1. α-cristobalite SiO2(101) with 4.9 single silanols per nm², band of the skeletal bend at N bonded to two C, Hf and Si (one mode per cell) at the reacting site after the step Hf-O-H* + SiH(NMe2)3 → Hf-O-SiH(NMe2)2* + HNMe2 (earlier: HfCl4 binds at O-H and loses Cl as HCl, then H2O replaces the grafted group's Cl with OH, releasing HCl (three times)), 1.6 nm² cell: DFT (PBEsol) (remark: such values missed their lab check in r2SCAN+rVV10; the product may have lower forms) band position (harmonic approximation) 407 cm⁻¹
2. monoclinic hafnium(IV) oxide, H–Ta complex ($\mathrm{H_{i}}$–$\mathrm{Ta_{Hf}}$), charge -1, C1 symmetry, local vibrational mode: the 2nd highest of 3: RPBE at r²SCAN's lattice harmonic wavenumber ν̃ 1276 cm⁻¹
3. β-Si3N4(0001) with 6.0 NH2 and 6.0 NH per nm², band of the antisymmetric N-H stretch of hydrogen-bonded NH2 bonded to Ru and Si (one mode per cell) at the reacting site after the step Ru(chd)(CO)3 → Ru(chd)(CO)2* + CO (chd = 1,3-cyclohexadiene), 1.5 nm² cell: rev-vdW-DF2 (remark: such values missed their lab check in r2SCAN+rVV10; the product may have lower forms) band position (harmonic approximation) 3367 cm⁻¹